[DFT (r2SCAN)] monoclinic Pd3Bi2Te2 (space group C2/m): density = 9.77 g/cc, E_hull (compound itself excluded from the hull) = 35 meV/atom, cohesive energy (E_coh) = 3.37 eV per atom, DOS at the Fermi level = 0.27 per eV per atom
[DFT (r2SCAN)] monoclinic YPd8Au2 (space group C2/m): density = 12.43 g/cc, E_hull (compound itself excluded from the hull) = 12 meV/atom, cohesive energy (E_coh) = 4.34 eV per atom, DOS at the Fermi level = 0.65 per eV per atom
[DFT (r2SCAN)] orthorhombic La2NiRh2 (space group Cmce): density = 8.73 g/cc, E_hull (compound itself excluded from the hull) = 53 meV/atom, cohesive energy (E_coh) = 5.29 eV per atom, DOS at the Fermi level = 0.45 per eV per atom
[DFT (r2SCAN)] LaMg6Ge2 (space group P4/mmm): density = 3.54 g/cc, E_hull (compound itself excluded from the hull) = 32 meV/atom, cohesive energy (E_coh) = 2.78 eV per atom, DOS at the Fermi level = 0.28 per eV per atom